Calculated properties

Compound  Space group  Case  Method  Remark  Result
a-In–Ga–Zn–O with cation ratio In:Ga:Zn = 2:1:1  -  In atom (neighbours O at 2.09, 2.12, 2.17 and 2.25 Å; H at 1.79 Å; nearest metal Ga at 2.90 Å; 1.79 Å from the defect) at an O vacancy holding one H (charge -1; as H on metal; the missing O was bonded to 1 In, 2 Ga and 1 Zn; nearest metals Ga at 1.6 Å, Ga at 1.6 Å, Zn at 2.1 Å, In at 2.1 Å and In at 3.7 Å)  r²SCAN  such values missed their lab check, which had only other elements; a learned potential made the glass; it may ionize in a larger cell; metals trap two of the electrons, and in HSE06 such forms are almost never as stable as charge +1  quadrupole coupling constant C_Q of ¹¹⁵In -244 MHz; electric field gradient asymmetry parameter 0.88
CaF2  Fm-3m  interstitial Au  DD-RSH-CAM  a lower state may be missing; the guest may have taken a host atom's site; this method missed its lab check on levels  E_ZPL (electron capture, initial charge +2) 8.21 eV; Franck-Condon shift d_FC for capture of an electron by a center of charge +2 3.48 eV; photoluminescence peak energy for radiative recombination of a conduction-band electron with the defect in charge state +2 4.73 eV; luminescence band width at 300 K for capture of an electron by the defect with charge +2 1.13 eV
GaAs(110) (clean surface)  -  etch step COF2(g) → COF (on 1 As) + F (on 1 Ga) (COF2 breaking its C-F bond), in-plane cell area of 1.35 nm²  r²SCAN+rVV10  charges from the smooth valence density  net Bader charge on the atoms originating from the gas, with the products adsorbed -1.09 e
Sc-doped InSb (F-43m, 4.5×10²⁰ cm⁻³, 3.12% of In sites substituted)  -  ordered doping with neutral centers, lattice parameters constrained to undoped r2SCAN+rVV10 values, excluding spin-orbit coupling  LAK on r²SCAN geometries  not checked against measurements  ΔE_VBM (doped minus undoped, host cores aligned) -0.075 eV; remaining spectral weight at the top of the valence band 94 %; atom-projected weight of Sc at the valence band edge E_V 3.3 %; doping-induced conduction band edge shift (aligned at the host cores) 0.082 eV; unfolded spectral weight of the conduction band minimum 93 %; Sc-projected weight of the conduction-band edge 0.3 %
Al diffusion along the Σ7 (321)[-111] symmetric tilt grain boundary in bcc Mo  -  -  RPBE  the same calculation in r2SCAN missed its lab check  E_segr vs the solute in its ground-state site in bulk Mo (<0 = bound) -0.34 eV
cubic diamond (C)  -  substitutional rhenium dopant, charge state +1, 2 unpaired electrons, free-carrier scattering neglected, defect concentration 1 × 10²⁰ cm⁻³, T = 300 K, RTA  r²SCAN + T-matrix and Boltzmann transport  this method missed its lab check on dopants that give free carriers; leaves out scattering by the defect's spin or reorientation  frequency below which phonons contribute 50% of κ_L 13 THz; phonon mean free path ℓ at which the normalised accumulated κ is 50% 120 nm
Ni-terminated δ-Ni2Si(100) with Nb substituted for one Ni atom 0.7 Å below the surface  -  c > a > b cell setting  r²SCAN+rVV10 on rescaled rev-vdW-DF2 geometries  the same calculation in rev-vdW-DF2 missed its lab check on pure metals; a host atom moved far off its site; reference state: a whole plane shifted sideways, so it may depend on the slab's size  energy of the impurity at this site relative to the same kind of site 3.8 Å deep (negative means more stable here) -0.03 eV
cubic W  No. 223  S–vacancy complex, lowest in energy of the symmetry-distinct W sites  RPBE on rescaled r²SCAN geometries  not checked against measurements  log₁₀ c_v for 50% S trapping at 100 °C (c_v in vacancies per host atom) -72.1; log₁₀ c_v for 50% S trapping at 400 °C (c_v in vacancies per host atom) -40.3; log₁₀ c_v for 50% S trapping at 800 °C (c_v in vacancies per host atom) -25.5
wurtzite GaN  No. 186  manganese–calcium complex (Mn(Ga)–Ca(Ga)), spin-polarized, total moment 3 μB at charge state 0 and 4 μB at charge state -1  r²SCAN + one-dimensional multiphonon theory with HSE06 coupling  from an extrapolated curve; other routes probably dominate; such values missed their lab check badly, and real capture can be far faster  hole-capture cross section of the -1 charge state at 300 K, direct multiphonon process 3.6e-16 cm²
BaF2(111)  -  reaction Ba* + PMe3(g) → Ba(PMe3)* at a top Ba atom (originally bonded to 7 F), 1.48 nm² cell  r²SCAN+rVV10  not checked against measurements  reaction energy of the ligand uptake step -0.58 eV
Rh(CH2CHCH2)3* → Rh(CH2CHCH2)2* + CH2CHCH2* on NH/Rh(211) (NH precoverage = 7.9 nm⁻²)  -  A = 1.78 nm²  RPBE//rev-vdW-DF2  the clean surface's value is doubtful  transition-state energy relative to that on the clean surface, both referenced to the gas phase 2.59 eV
HfZrO4  No. 7  yttrium–tungsten complex (Y(Hf)–W(Hf)), polar orthorhombic phase, Hf and Zr in alternate (001) planes, charge -1, spin 1, about C1 symmetry, nucleus: Zr with 7 O at 2.05 to 2.24 Å, 3.43 Å from the atom with the most spin  DD-PBE0 on HSE06 geometries  not checked against measurements  ⁹¹Zr nuclear quadrupole coupling constant (NQCC) -18.3 MHz
cubic Mg3CdTe4  No. 215  zinc substitutional on magnesium, atomically ordered alloy, each species in equilibrium with its pure elemental phase  r²SCAN+rVV10 with HSE06 band edges  not checked against measurements  formation energy ΔE_f with the Fermi level at the center of the bandgap 1.08 eV; lowest-formation-energy charge state at midgap 0.00 e
shorted capacitor of tetragonal (P4mm) BaTiO3 (001) on SrO-ended SrRuO3(001) and under TiN(001)  -  17 cation planes thick, ending in TiO2, cubic perovskite SrRuO3 and rock-salt TiN strained to fit the film, abrupt single-domain model, polarized away from the top interface, reached by spontaneous reversal from the opposite polarity  LDA on r²SCAN+rVV10 geometries  not checked against measurements; the top electrode is strained by up to 6.1%; sensitive to spin; carriers spilled into the film in r2SCAN+rVV10, so barriers and fields reflect a pinned band edge, not the interface  internal electric field along the film normal (positive along the polarization) 0.0 MV/cm
4H-SiC  -  beryllium–aluminum complex (Be(Si)–Al(Si)), 4H polytype, charge -1, spin 1, on the hexagonal site of Si and the hexagonal site of Si, about C1 symmetry, nucleus: C with 2 Si at 1.84 to 1.85 Å, 1 Be at 1.85 Å and 1 Al at 2.00 Å, 3.2 Å from the atom with the most spin  PBEsol on HSE06 geometries  the ground state is unsure  isotropic HFCC for ¹³C 15.7 MHz; b(¹³C) (where A∥ = a + 2b) 12.5 MHz; atomic spin population (Voronoi partitioning) 0.339 electrons
a-In–Ga–Zn–O with cation ratio In:Ga:Zn = 1:3:2  -  Zn atom (bonded to 4 O at 1.93 to 2.15 Å), defect-free, melt-quenched sample 6  LAK on r²SCAN geometries  such values missed their lab check; a learned potential made the glass  ⁶⁷Zn quadrupole coupling constant (C_Q) -28.0 MHz